Cu3Nb2Si in P63/mmc, substitutional Ta on the Nb site (TaNb), 1 out of 12 by AM05 -> density of states within about 0.4 eV of the Fermi energy 0.977 states/eV per atom
CrMo3 in P4/mmm by HSE06 hybrid DFT (remark: doubtful: it includes the strain energy of another functional's geometry) -> formation energy 0.3 eV atom⁻¹
MgPt4Pd4 in I4/mmm, neutral Pt-on-Pd antisite, 27-atom cell, from the pure elements by r2SCAN meta-GGA -> defect formation energy -0.1 eV
ZrSe2Br2 in P-1 by HSE06+D3 -> theoretical bandgap energy 2.1 eV
AlGa3Ni3Pd in R3, neutral Ni-on-Al antisite (NiAl), simulation box of 32 atoms by HSE06 hybrid DFT -> density of states within about 0.4 eV of the Fermi energy 0.347 states/eV per atom
Mo7Ag in C2/m, Li substituting for Ag, 1 in 4 by HISS -> density of states within about 0.4 eV of the Fermi energy 0.447 states/eV per atom
TlCrVI6 in P312, (11-20) surface, 10.6 Å film by DFT-LDA (remark: doubtful: it includes the strain energy of another functional's geometry) -> γ_surf 0.3 J m-2
Pb7MgSeS7 in Cm by PET-OMAD-S (machine-learned potential) -> formation energy -0.6 eV atom⁻¹
Y3AgGa12 in P4/mmm, neutral Y vacancy (site 2 of 2), 32-atom cell by r2SCAN meta-GGA -> average outward movement of the atoms coordinating the defect site -0.181 Å, largest displacement magnitude among host-lattice atoms 0.676 Å
HgCdMg3SeTe4 in Cm by LAK (remark: doubtful: it includes the strain energy of another functional's geometry) -> formation energy -0.7 eV atom⁻¹
Ba2IrO3 in Immm, (010) surface, 8.0 Å film by DFT (PBEsol) -> γ_surf 1.0 J m-2
La2Rh4AlGe3 in P-4m2 by r²SCAN+SOC -> density of states within about 0.4 eV of the Fermi energy 0.603 states/eV per atom
Mg2CaAsSb (11-20) surface in P3m1, 9.0 Å thick film by r²SCAN+rVV10 -> electron affinity (EA) 3.0 eV
VLuO3 (100) surface in Pnma, 11.1 Å thick film by HSE06 hybrid DFT (remark: doubtful: the result may have an error that comes from the set-up or the analysis) -> largest local magnetic moment (spin contribution) 1.620 Bohr magnetons
Ag5PtNi3 in Imm2 by HSE06 hybrid DFT (remark: doubtful: it includes the strain energy of another functional's geometry) -> formation energy 0.0 eV atom⁻¹
RbLiCdS2 in I-4m2 by r2SCAN meta-GGA -> lattice parameter a 4.196 Å, unit-cell parameter c 13.85 Å